DFT results

Crystal  Space group  System  Method  Remark  Result
bare (111) face of Cu  -  one impact of a neutral 25 eV Ar atom, incident along the normal, on a line that passes 0.71 Å from Cu at the top and 1.90 Å from Cu at the top, slab at 0 K, at the moment of the greatest force on the projectile  PBEsol on r2SCAN geometries  not checked against measurements; one trajectory, not a mean  relative potential energy (reference: substrate at rest, projectile far from the surface) 13.22 eV
alpha-Al2O3  R-3c  Be on Al's site, charge -1, Be relaxed off the site, no free-carrier scattering, averaged over directions  r2SCAN + T-matrix and Boltzmann transport  this method missed its lab check on dopants that give free carriers; the defect's scattering is probably a little low  300 K lattice thermal conductivity at a defect density of 1E17 cm-3 39.5 W/(m K); phonon thermal conductivity at 300 K and a defect density of 1 × 10¹⁸ cm⁻³ 39.4 W/(m K); lattice thermal conductivity κ<sub>l</sub> (300 K, 1e19 defects/cm³) 38.8 W/(m K); phonon thermal conductivity at 300 K and a defect density of 1 × 10²⁰ cm⁻³ 34.6 W/(m K); phonon heat conductivity for 1 × 10²¹ defects per cubic centimeter at 300 K 22.9 W/(m K)